[hybrid DFT (HSE06)] C-type yttrium sesquioxide, Si on the Y site (SiY), charge +2, spin 1/2, on the Y site with 6 O at a mean 2.28 Å, about C1 symmetry, nucleus: Y with 6 O at 2.21 to 2.53 Å, 2.34 Å from the atom with the most spin (remark: the isotropic part lacks core polarization): principal ⁸⁹Y hyperfine value (smallest in size) = 5.18 MHz, principal ⁸⁹Y hyperfine value (middle in size) = 5.41 MHz, principal ⁸⁹Y hyperfine value (largest in size) = 5.70 MHz